Computed values

* Ga-Zn-O in the amorphous phase (Ga:Zn at. ratio 5:1), O atom (bonded to 3 Ga at 1.81 to 2.23 Å), undefected host, quenched structure no. 6: HSE06 on r²SCAN geometries (remark: such values missed their lab check; a learned potential made the glass) ¹⁷O quadrupolar coupling constant C_Q 5.48 MHz
* In-Zn-O in the amorphous phase (In:Zn at. ratio 2:1), O atom (bonded to 4 In; 3.98 Å from the defect) at two interstitial H from a split H2 (charge 0; as one H on metal and a hydroxyl; the metals nearest to either H are Zn at 1.8 Å, In at 2.0 Å, Zn at 2.5 Å, In at 2.6 Å and In at 2.6 Å): LAK on r²SCAN geometries (remark: such values missed their lab check; a learned potential made the glass) ¹⁷O quadrupolar coupling constant C_Q -2.02 MHz
* Ga-Zn-O in the amorphous phase (Ga:Zn at. ratio 1:2), O atom (bonded to 2 Ga and 1 Zn; 3.99 Å from the defect) at an O vacancy holding two H (charge +2; as one H on metal and a hydroxyl; the missing O was bonded to 2 Ga and 1 Zn; nearest metals Ga at 1.9 Å, Ga at 1.9 Å, Ga at 2.9 Å, Zn at 3.0 Å and Zn at 3.3 Å): LAK on r²SCAN geometries (remark: such values missed their lab check; a learned potential made the glass; the sign means little, as η is near 1) ¹⁷O quadrupolar coupling constant C_Q -4.39 MHz
* amorphous mixed oxide of indium, gallium and zinc in the atomic proportions 3:2:1, O atom (bonded to 3 In at 2.02 to 2.10 Å), undefected host, quenched structure no. 7: r2SCAN (remark: such values missed their lab check; a learned potential made the glass) ¹⁷O quadrupolar coupling constant C_Q 5.36 MHz, EFG asymmetry parameter η 0.51
* amorphous mixed oxide of indium, gallium and zinc in the atomic proportions 10:1:1, O atom (bonded to 2 In, 1 Ga and 1 Zn; 3.59 Å from the defect) at an O vacancy (charge 0; the missing O was bonded to 2 In and 1 Ga; nearest metals Ga at 1.5 Å, In at 1.6 Å, In at 2.3 Å, In at 3.2 Å and In at 3.5 Å): r2SCAN (remark: such values missed their lab check; a learned potential made the glass) ¹⁷O quadrupolar coupling constant C_Q 3.54 MHz, EFG asymmetry parameter η 0.56
* amorphous In-Ga oxide (In:Ga = 1:5), O atom (bonded to 1 In and 2 Ga; 2.78 Å from the defect) at an O vacancy (charge +2; the missing O was bonded to 3 Ga; nearest metals Ga at 1.7 Å, Ga at 2.1 Å, Ga at 2.2 Å, Ga at 2.5 Å and Ga at 3.3 Å): LAK on r²SCAN geometries (remark: such values missed their lab check; a learned potential made the glass) ¹⁷O quadrupolar coupling constant C_Q 5.00 MHz
* amorphous mixed oxide of indium, gallium and zinc in the atomic proportions 2:3:1, O atom (bonded to 1 In, 1 Ga and 1 Zn at 1.78 to 2.09 Å), undefected host, quenched structure no. 8: r2SCAN (remark: such values missed their lab check; a learned potential made the glass) ¹⁷O quadrupolar coupling constant C_Q 4.18 MHz, EFG asymmetry parameter η 0.46
* amorphous mixed oxide of indium, gallium and zinc in the atomic proportions 1:4:1, O atom (bonded to 3 In; 2.69 Å from the defect) at an O vacancy (charge 0; the missing O was bonded to 3 In and 1 Ga; nearest metals Ga at 1.6 Å, In at 1.8 Å, In at 2.6 Å, In at 2.7 Å and Ga at 3.2 Å): LAK on r²SCAN geometries (remark: such values missed their lab check; a learned potential made the glass) ¹⁷O quadrupolar coupling constant C_Q 4.21 MHz
* Ga-Zn-O in the amorphous phase (Ga:Zn at. ratio 1:1), O atom (bonded to 1 Ga and 2 Zn; 3.21 Å from the defect) at an O vacancy holding one H (charge -1; as H on metal; the missing O was bonded to 1 Ga and 3 Zn; nearest metals Ga at 1.8 Å, Zn at 2.6 Å, Zn at 2.6 Å, Zn at 2.7 Å and Ga at 2.8 Å): r2SCAN (remark: such values missed their lab check; a learned potential made the glass; metals trap two of the electrons; includes a lasting rearrangement of the glass) ¹⁷O quadrupolar coupling constant C_Q 5.50 MHz, EFG asymmetry parameter η 0.47
* Ga-Zn-O in the amorphous phase (Ga:Zn at. ratio 1:5), O atom (bonded to 2 Ga and 1 Zn; 2.86 Å from the defect) at an O vacancy (charge +2; the missing O was bonded to 1 Ga and 3 Zn; nearest metals Zn at 2.2 Å, Zn at 2.4 Å, Zn at 2.8 Å, Ga at 2.9 Å and Ga at 3.1 Å): r2SCAN (remark: such values missed their lab check; a learned potential made the glass; includes a lasting rearrangement of the glass; the sign means little, as η is near 1) ¹⁷O quadrupolar coupling constant C_Q 4.97 MHz, EFG asymmetry parameter η 0.94
* a-InGaZnO₄ cooled at a rate of 3 × 10¹² K/s, O atom (bonded to 3 In and 1 Ga; 3.27 Å from the defect) at interstitial H (charge +1; as a hydroxyl; nearest metals Ga at 2.4 Å, Zn at 2.5 Å, In at 2.6 Å, In at 3.1 Å and Zn at 3.1 Å): r2SCAN (remark: such values missed their lab check; a learned potential made the glass) ¹⁷O quadrupolar coupling constant C_Q 3.06 MHz, EFG asymmetry parameter η 0.86
* In-Zn-O in the amorphous phase (In:Zn at. ratio 1:2), O atom (bonded to 3 In and 1 Zn; 3.78 Å from the defect) at an O vacancy holding one H (charge -1; as H on metal; the missing O was bonded to 3 In and 1 Zn; nearest metals In at 2.2 Å, In at 2.2 Å, Zn at 2.3 Å, In at 2.3 Å and In at 3.1 Å): LAK on r²SCAN geometries (remark: such values missed their lab check; a learned potential made the glass; it may ionize in a larger cell; metals trap two of the electrons, and in HSE06 such forms are almost never as stable as charge +1) ¹⁷O quadrupolar coupling constant C_Q 3.18 MHz